Calculated properties

HSE06 + Boltzmann transport with a constant mean free path predicts that CrB-type SrGe (Cmcm) (r2SCAN structure, axes c < a < b) (remark: the same calculation in r2SCAN missed its lab check; so anisotropic that a polycrystal's value can lie far from the mean) has an ordinary weak-field Hall coefficient at 295 K (negative if electron-like) (field along a) of -20.4 ×10⁻¹⁰ m³/C, an ordinary weak-field Hall coefficient at 295 K (negative if electron-like) (field along b) of 9.32 ×10⁻¹⁰ m³/C, an ordinary weak-field Hall coefficient at 295 K (negative if electron-like) (field along c) of -19.1 ×10⁻¹⁰ m³/C and an ordinary weak-field Hall coefficient at 295 K (negative if electron-like) (averaged over directions) of -10.1 ×10⁻¹⁰ m³/C. r²SCAN+rVV10 gives HfO$_2$, polar orthorhombic Pca21 structure, O sublattice 4.69% vacant with no charge compensation (Hf$_{32}$O$_{61}$ supercell, cell shape and volume relaxed to zero stress) a mean Born effective charge of Hf of 5.09 e and a mean Born effective charge of O of -2.67 e. RPBE ΔSCF on r²SCAN+rVV10 geometries gives an O atom (in C5O5W; bonded to C; O-C 1.15 Å; one of 3 alike) of reacted W(CO)6 (split into C5O5W (on Mo and O) and CO (on Mo)) on Mo(110), with half a layer of O in threefold hollows (2×1) (coverage 0.89 per nm²) (remark: its lab check passed, but had no case like this; other products may be lower) a core-level O 1s binding energy (from the Fermi level, calibrated to one measured line) of 532.43 eV. HSE06 gives interstitial hydrogen near the GeO$_2$/Ge(001) heterointerface (on the a-GeO$_2$ side, 2.4 Å from interface 1, bonds to O: 1 at charge +1, 1 at charge -1) (remark: one site in one model; the H stays a proton, with its electrons on the stack's own atoms; this method missed its lab check) a transition level above valence band of Ge (0/-1) of 0.02 eV, a transition level below conduction band of Ge (0/-1) of 0.64 eV, a transition level above valence band of amorphous GeO2 (0/-1) of 3.51 eV and a transition level below conduction band of amorphous GeO2 (0/-1) of 1.68 eV. scalar-relativistic r²SCAN predicts that an isolated Ba⁰–Bi⁰ atom pair (lowest potential curve found, separated-atom asymptote set to zero) (remark: not checked against measurements; lacks spin-orbit coupling, which matters here) has an interaction energy (1.2 Å apart) of 180.2 eV, an interaction energy (1.3 Å apart) of 124.6 eV, an interaction energy (1.4 Å apart) of 87.31 eV, an interaction energy (1.5 Å apart) of 61.59 eV, an interaction energy (1.6 Å apart) of 43.43 eV and an interaction energy (1.8 Å apart) of 21.13 eV. r²SCAN on r²SCAN+rVV10 geometries gives a surface Ru atom (bonded to 9 Ru, and to Mo of the adsorbate; 0.1 Å below the adsorbate-free surface's top heavy atom) beside the adsorbed product of the step MoOCl4 → MoOCl3* + Cl* on bare Ru(0001) (coverage 0.99 per nm²) (remark: the product may have lower forms) a Bader charge of Ru (ground state) of -0.03 e and a Bader charge of Ru (with the core hole, counting its charge) of -0.34 e. r²SCAN gives the intrinsic stacking fault on (111) in cubic BN (boron nitride) (F$\bar{4}$3m, cubic) an expansion normal to the fault of 0.037 Å and a step in an electron's potential energy across the fault (going towards the cation face) of 0.082 eV. PBEsol on rescaled r²SCAN geometries gives a free-standing 0.62 nm thick (111) film of cubic NiSi$_2$ (nickel disilicide) (Fm$\bar{3}$m, cubic) (6 atomic layers, Si termination top and bottom, bulk-truncated d$_{12}$(Si–Ni) = 0.78 Å, ordered N adatoms (8 nm⁻²) on the top face only) a density of states at the Fermi level (per atom of the conductor) of 0.271 states/(eV atom). RPBE on rescaled r²SCAN geometries gives an extra H atom in amorphous Pd78Cu6Si16 (in one cell, at the highest saddle of the easiest endless path, with nearby atoms Pd 1.66, Pd 1.72, Pd 1.74 Å away, without zero-point energy) (remark: the same calculation in r2SCAN missed its lab check on diffusion barriers; for H in metallic glasses such barriers are mostly above the measured ones; a learned potential made the glass) an activation energy of permeation (per atom, from H2 gas) of 0.22 eV and an activation energy of diffusion of 0.31 eV. transition-state theory on r²SCAN+rVV10 gives one Cl2 molecule in amorphous SiO2 of low density (remark: not checked against measurements; the glass is a bond-switching model; may hold only below about 10^3 Pa; uncertain by an order of magnitude or more; a real film may be far more permeable) a log10 of the permeability in mol/(m s Pa) (dilute gas, 25 °C, median over 5 cells) of -14.5. r²SCAN+rVV10 gives the reaction La-O + HF → La-F + H-O of one molecule with one La-O bond in amorphous LaAlO3 (at one 2.53 Å bond picked for a low transition state, with the attacked La bonded to 6 O, and the leaving O to 1 Al and 3 La at angles of 96°, 98° and 174° to the bond) (remark: a learned potential made the glass) a calculated gap of the cell at Γ (before the molecule comes) of 4.14 eV. scalar-relativistic r²SCAN gives an isolated Na⁰–Ir⁰ atom pair (lowest potential curve found, separated-atom asymptote set to zero) (remark: not checked against measurements; lacks spin-orbit coupling, which matters here) an interaction energy (0.9 Å apart) of 154.0 eV, an interaction energy (1 Å apart) of 96.90 eV, an interaction energy (1.1 Å apart) of 60.59 eV, an interaction energy (1.2 Å apart) of 37.85 eV, an interaction energy (1.3 Å apart) of 23.77 eV and an interaction energy (1.4 Å apart) of 15.14 eV. PBEsol predicts that the band of the symmetric N-H stretch of hydrogen-bonded NH2 bonded to Si (the lower in wavenumber of 2 such; 2 modes per cell) at the reacting site after the step N-MoF5* + NH3 → N-MoF4(NH2)* + HF (earlier: MoF6 binds at N-H and loses F as HF; one surface proton had also moved) on (0001) surface of β-Si$_3$N$_4$ bearing 6.0 NH$_2$ and 6.0 NH per square nanometer (computational cell 1.5 nm² in area) (remark: such values missed their lab check in r2SCAN+rVV10; the product may have lower forms) has a harmonic wavenumber (intensity-weighted mean) of 3324 cm-1. r²SCAN+rVV10//rev-vdW-DF2 gives surface decomposition of SiHF$_2$* to SiF$_2$* + H* on the Si termination of NbSi$_2$(10$\bar{1}$2) (remark: the same calculation in rev-vdW-DF2 missed its lab check) an activation barrier from the adsorbed reactant of 0.25 eV. r²SCAN-D4//ωB97X-D3(BJ) gives gaseous Ni(EtCp) (name: (ethylcyclopentadienyl)nickel) (remark: not checked against measurements; a ground state's spin is unsure) an adiabatic electron affinity of 0.87 eV and an anion vertical detachment energy of 1.14 eV. r²SCAN+rVV10 predicts that a surface Zn atom (bonded to 4 O; 0.8 Å below the adsorbate-free surface's top heavy atom) beside intact adsorbed MgCp2 on amorphous InGaZnO4 with 6.9 OH per nm² (coverage 0.86 per nm²) (remark: one small patch, and a learned potential made the glass; the surface is metastable, as it has a lower form; partly dissociated, with a bond stretched by over 18%; a bond of the surface opens) has a shortest bond length Zn-O of 1.86 Å and a longest bond length Zn-O of 2.06 Å. PBEsol predicts that a Cu adatom on W(100) (remark: the same calculation in r2SCAN+rVV10 missed its lab check on barriers) has a hopping diffusion barrier in the easiest direction of 0.825 eV and a hopping diffusion barrier in the second easiest direction of 0.858 eV. RPBE//rev-vdW-DF2 predicts that the reaction MoF2* + H* → MoF* + HF* on Mo/N-terminated β-Mo2N(001) (remark: this method puts whole depositions too far uphill) has a reaction energy (each species adsorbed separately) of 1.37 eV. r²SCAN predicts that an O atom (bonded to 1 Ga and 2 Zn; 2.54 Å from the defect) at interstitial H (charge -1; as H on metal; nearest metals Zn at 1.7 Å, In at 1.9 Å, Zn at 2.8 Å, Zn at 2.9 Å and Zn at 3.2 Å) in amorphous In-Ga-Zn-O (In:Ga:Zn = 1:3:6) (remark: such values missed their lab check; a learned potential made the glass; usually not the lowest form at this charge) has a quadrupole coupling C_Q of ¹⁷O of 4.69 MHz and a field-gradient asymmetry η of 0.73. B2GP-PLYP-D3(BJ)//ωB97X-D3(BJ) gives gaseous IrOCl3⁻ (doublet, anion of: trichlorooxoiridium) (remark: a ground state's spin is unsure; spin-contaminated) an electronic energy of the quartet relative to the doublet of 0.32 eV. RPBE-D3//r²SCAN+rVV10 gives BuNH2 adsorbed on amorphous Si2N2O with 1.7 NH2, 3.4 OH and 3.4 NH per nm² (0.85 intact molecules per nm²) (remark: not checked against measurements; one small patch, and a learned potential made the glass; the surface is metastable, as it has a lower form) an adsorption energy (negative if bound) of -0.90 eV. ωB97M-V/SMD//B3LYP-D4 with 12 explicit outer waters gives Bi(C$_3$H$_4$N$_2$)(OH)(H$_2$O)$_4$²⁺ (aq) (pentagonal pyramidal, singlet, ligand bound by 1 ring N, protonated at ring N; ligand, in any protonation state: pyrazole) a total intrinsic atomic orbital charge on the outer waters of 0.46 e. HSE06 (partly with r²SCAN force constants) + T-matrix and Boltzmann transport predicts that a F dopant on an O site ($\mathrm{F_{O}}$) in MgO (magnesium oxide) (charge state +1, free-carrier scattering neglected, defect concentration 1 × 10²⁰ cm⁻³) (remark: the same calculation in r2SCAN missed its lab check on dopants that give free carriers; the defect's scattering is probably a little low) has a mean phonon-defect scattering rate from the force-constant change alone (2 THz) of 0.31 ns⁻¹, a mean phonon-defect scattering rate from the force-constant change alone (3 THz) of 1.6 ns⁻¹, a mean phonon-defect scattering rate from the force-constant change alone (4 THz) of 4.2 ns⁻¹, a mean phonon-defect scattering rate from the force-constant change alone (6 THz) of 13 ns⁻¹, a mean phonon-defect scattering rate from the force-constant change alone (8 THz) of 65 ns⁻¹ and a mean phonon-defect scattering rate from the force-constant change alone (12 THz) of 95 ns⁻¹. HSE06 gives amorphous indium gallium zinc oxide (In:Ga:Zn = 5:1:3 in atomic ratio) with interstitial hydrogen (168-atom cell, configuration 6) (remark: a learned potential made the glass; not checked against measurements; the RPA puts such levels lower in energy) a transition level below conduction band (+1/-1, between each charge's most stable site, counting only the hydride at -1) of -1.27 eV and a transition level below conduction band (+1/-1, between each charge's most stable site) of -0.92 eV.